First-principles data

formula, symmetry, method, remark, formation energy from the elements [eV atom⁻¹], experiment
Rb2LiSb, Cmcm, DFT-r2SCAN, -, -0.6, -
Hf5Ru6Sn, Immm, DFT-HSE06, -, -1.0, -
Mg8SbAs3N2, Amm2, r2SCAN+D4, doubtful: it includes the strain energy of another functional's geometry, -0.7, -
SrY2Ni4Ga2, No. 12, DFT-HSE06, doubtful: it includes the strain energy of another functional's geometry, -0.5, -
HfTi4MoN6, No. 12, SOGGA, doubtful: it includes the strain energy of another functional's geometry, -1.7, -
In3GaP2Sb2, No. 160, PET-MAD-S 1.6 (machine-learned potential), -, -0.3, -
SiSe2, P21/c, HSE06+D3(BJ), -, -0.5, "SiSe2 (phase not stated): formation enthalpy = -177.6 kJ/mol (single crystal, 298.15 K, fluorine combustion calorimetry)"
CaAgP, No. 189, MACE-MPA-0+D3(BJ) (machine-learned potential), -, -0.8, -